Computed values

Compound	Space group	Case	Functional	Result
KTl2TaSe4	I-42m	Cd substituting for Tl, 25% Cd	DFT (r2SCAN)	calculated E_LUMO − E_HOMO 0.000 eV
W3Se2Te4	P-6m2	I substituting for Se, 1 in 8	HSEsol	calculated E_LUMO − E_HOMO 0.000 eV
cubic SrTiO3	Pm-3m	Ni substituting for Ti, 25% Ni	DFT (LDA)	calculated E_LUMO − E_HOMO 0.375 eV
ordered Sn₀.₅Ge₀.₅SSe	P3m1	substitutional P impurity at the Se site (next to 3 Ge), 1 out of 8	r2SCAN+D3(BJ)	calculated E_LUMO − E_HOMO 0.190 eV; calculated width of the largest electronic gap close to E_F 0.215 eV